{"compound": "PtS", "space_group": "P42/mmc", "method": "TASK", "calculated widest band gap in the vicinity of the Fermi level [eV]": 1.052, "calculated energy of the lowest unoccupied state relative to the highest occupied state [eV]": 1.052, "measured": "optical gap = 0.8 eV (298 K)"}
{"compound": "(110)-oriented Ti3Cu2Ga surface", "space_group": "P4/mmm, no. 123", "system": "slab thickness = 5.9 Å", "method": "DFT-r2SCAN", "work function [eV]": 3.95}
{"compound": "ZnN6", "space_group": "C2, no. 5", "system": "carbon replacing nitrogen (C(N)) (site 6 of 8), C doping level: 8.33%", "method": "DFT-PBEsol", "total spin moment per cell [Bohr magnetons]": 1, "maximum local spin moment [Bohr magnetons]": 0.303}
{"compound": "BaSrIn", "system": "(110) slab, thickness ~14 Å, Na replacing the outermost Ba atoms", "method": "DFT-PBEsol", "work function [eV]": 2.85}
{"compound": "RuRh3", "space_group": "Pm-3m, no. 221", "system": "neutral rhodium vacancy (V(Rh)), 32-atom supercell", "method": "DFT-PBEsol", "average DOS within approximately ±0.4 eV of the Fermi level [states/eV per atom]": 1.271}
{"compound": "SrCaSb", "space_group": "I4/mmm, no. 139", "system": "silicon replacing antimony (Si(Sb)), substituted fraction x = 1/10", "method": "MVS", "total spin moment per cell [Bohr magnetons]": 1.001, "maximum local spin moment [Bohr magnetons]": 0.009}
{"compound": "(10-10)-oriented TiNbMo4Ru2 surface", "space_group": "R-3m, no. 166", "system": "slab thickness = 3.8 Å", "method": "HSE12s", "calculated VBM–CBM gap [eV]": 0.00}
{"compound": "Hf6Fe5Co", "space_group": "Immm", "system": "(001) surface, 19.8 Å film", "method": "DFT-PBEsol", "average DOS within approximately ±0.2 eV of the Fermi level [states/eV per atom]": 0.693, "electron spin polarization in an energy window around EF [%]": 1.74, "maximum local spin moment [Bohr magnetons]": 0.583}